DFT results

restructured a-HfO$_{2}$ with F after substituting 2 F for each of 3.3 O atoms per nm², reaction O(surface) + F2(g) → 2 F(surface) + 1/2 O2(g), 1.20 nm^2 surface supercell by HSE06//r2SCAN+rVV10 (remark: not checked against measurements; a rebuilt layer, which a real surface needn't reach; one patch of a glass that a learned potential made; the slab may be too thin) → mean reaction energy (from zero up to this coverage) -4.60 eV
amorphous In-Ga-Zn-O (In:Ga:Zn = 1:1:4), O atom (bonded to 1 In and 3 Zn; 3.87 Å from the defect) at interstitial H (charge -1; as a hydroxyl; nearest metals Ga at 2.4 Å, Zn at 2.5 Å, Zn at 2.6 Å, Ga at 2.8 Å and Ga at 3.0 Å) by HSE06 on r2SCAN geometries (remark: such values missed their lab check; a learned potential made the glass; it may ionize in a larger cell; metals trap two of the electrons, and in HSE06 such forms are almost never as stable as charge +1) → quadrupole coupling C_Q of ¹⁷O 1.77 MHz
the reaction MoO2Cl2* + H* → MoO2Cl* + HCl* on Si-terminated tetragonal MoSi2(112) precovered with 7.3 H per nm², 1.24 nm² cell by harmonic transition-state theory on r2SCAN+rVV10//rev-vdW-DF2 (remark: the same calculation in rev-vdW-DF2 missed its lab check on clean surfaces' barriers; the surface itself rearranges; the layer rearranges into a higher form than its reference, and a lower one may exist; an adsorbed state may be short-lived; it may split as it lands; the barrier may be far too high, as the path may not begin at the reactant's lowest pose; may be too fast, as any rise to the separated fragments isn't counted) → log10 of the forward rate constant in s⁻¹ (200 °C, per site at unit coverages) -14.5, log10 of the forward rate constant in s⁻¹ (300 °C, per site at unit coverages) -9.6, log10 of the forward rate constant in s⁻¹ (400 °C, per site at unit coverages) -6.2
gas-phase dissociative ionization e⁻ + Ru(NMe2) → Ru⁺ + NMe2 + 2 e⁻ by CCSD(T)//ωB97X-D3(BJ) (remark: not checked against measurements; an atom's spin-orbit lowering may be too small) → thermochemical threshold energy at 0 K 9.51 eV
polar dissociation of an isolated SnFCl molecule to SnCl⁺ and F⁻ by electron impact by B2GP-PLYP-D3(BJ)//ωB97X-D3(BJ) (remark: not checked against measurements) → thermochemical threshold energy at 0 K 8.83 eV
wurtzite AlN(0001) thin film sandwiched between NbN(110) electrodes under short-circuit conditions, abrupt monodomain MFM stack, film of 8 cation layers, rs-NbN strained to its lattice, layers numbered from tail to head of P by r2SCAN+rVV10 (remark: not checked against measurements) → mean cation Bader charge in cation plane 1 2.39 e, mean cation Bader charge in cation plane 2 2.40 e, mean cation Bader charge in cation plane 3 2.40 e, mean cation Bader charge in cation plane 4 2.40 e, mean cation Bader charge in cation plane 5 2.40 e, mean cation Bader charge in cation plane 6 2.40 e
W_3/α-cristobalite SiO$_{2}$(101), F coverage 4.9 per nm², minimum-energy configuration found, non-reacted with the surface by r2SCAN+rVV10 (remark: this method missed its lab check; a much lower form may have been missed; rests on an intact structure that is metastable against reacting with the surface; the flat form isn't level) → binding energy per atom against isolated adatoms (positive if bound) 2.96 eV, energy to detach one atom as an isolated adatom 4.57 eV, energy per atom relative to the bulk metal 5.13 eV, binding energy per atom against free atoms (positive if bound) 3.22 eV
metathesis reaction HfF$_{4}$ + Al(CH$_{3}$)$_{2}$Cl → HfClF$_{3}$ + Al(CH$_{3}$)$_{2}$F in the gas phase by CCSD(T)//ωB97X-D3(BJ) (remark: not checked against measurements) → reaction enthalpy at 298 K -3.9 kJ/mol
conversion of adsorbed WBr5 and adsorbed SiH3 into adsorbed WBr4 and adsorbed SiH3Br on Si-terminated tetragonal WSi2(112) by harmonic transition-state theory on optB88-vdW//rev-vdW-DF2 (remark: the same calculation in rev-vdW-DF2 missed its lab check on barriers; further bonds break past the saddle) → log10 of the forward rate constant in s⁻¹ (200 °C, per site at unit coverages) 6.7, log10 of the forward rate constant in s⁻¹ (300 °C, per site at unit coverages) 8.0, log10 of the forward rate constant in s⁻¹ (400 °C, per site at unit coverages) 9.0
H loss from cyclic CH(SiH$_{2}$)CHCHCHCH* to cyclic CH(SiH)CHCHCHCH* and adsorbed H on Si-terminated Mo$_{3}$Si(110) by rev-vdW-DF2 (remark: this method missed its lab check) → activation barrier from the adsorbed reactant 0.40 eV
MoO$_{2}$(NH$_{2}$) on Mo/N-terminated β-Mo$_{2}$N(001) by rev-vdW-DF2 → shortest bond from adsorbate Mo to surface Mo 2.71 Å, shortest bond from adsorbate N to surface Mo 2.19 Å, shortest bond from adsorbate O to surface Mo 2.01 Å, Mo-N bond length within the adsorbate 2.13 Å, longest N-H bond length within the adsorbate 1.03 Å, longest Mo-O bond length within the adsorbate 1.84 Å
bare Pt(111), one impact of a neutral 6.8 eV Xe atom, incident at 45° from the normal, on a line that passes 0.44 Å from Pt at the top and 1.89 Å from Pt at the top, slab at 0 K by r2SCAN molecular dynamics (remark: not checked against measurements; one trajectory, not a mean) → number of the slab's bonds left broken 0.00
bare Cu(111), inhibitor layer of pentanenitrile (bound by BuCN → C5H8N* + ½ H2), 1.48 nm² cell by optB88-vdW//r2SCAN+rVV10 (remark: r2SCAN+rVV10 missed its lab check on layers' densities and losses; this layer may not form) → reaction energy per added molecule (from 0 to 0.7 per nm²) 0.23 eV, reaction energy per added molecule (from 0.7 to 1.3 per nm²) 0.08 eV, reaction energy per added molecule (from 1.3 to 2 per nm²) -0.20 eV, reaction energy per added molecule (from 2 to 2.7 per nm²) -0.02 eV, reaction energy per added molecule (from 2.7 to 3.4 per nm²) -0.17 eV, reaction energy per added molecule (from 3.4 to 4 per nm²) 0.42 eV
freestanding (011)-oriented ZrO$_{2}$ thin film 6 cation layers thick, cut from the ferroelectric orthorhombic Pca2_1 phase, polar axis along c, 1×2 supercell, 1 O²⁻ transferred from the negative to the positive surface per 76 Å² by r2SCAN+rVV10 (remark: not checked against measurements; the k-mesh can miss a band edge) → ionisation energy (polarization's positive face) 6.20 eV, ionisation energy (polarization's negative face) 5.90 eV, electron affinity (polarization's positive face) 2.32 eV, electron affinity (polarization's negative face) 2.02 eV, computed band gap (counting any surface states) 3.88 eV
H-transfer step from adsorbed AlH$_{2}$Cl to the Ir(111) surface, AlH$_{2}$Cl* → AlHCl* + H* by harmonic transition-state theory on r2SCAN+rVV10//rev-vdW-DF2 (remark: the same calculation in rev-vdW-DF2 missed its lab check on barriers) → log10 of the reaction probability per collision from the gas (300 °C) 0.0
reaction Al(C2H5)(acac)* → Al(acac)* + C2H5* on Al/Ir-terminated IrAl(110), acac: acetylacetonate by rev-vdW-DF2 → Al-C distance in the transition state (breaking bond) 2.77 Å, magnitude of the transition state's imaginary frequency (rigid slab) 43 cm-1, net Bader charge on the adsorbate in the transition state 1.01 e, zero-point correction to the forward barrier 0.02 eV